Computed values

r2SCAN predicts that YScAg₃ (Cmcm) has a volume of 20.8 Å³ per atom.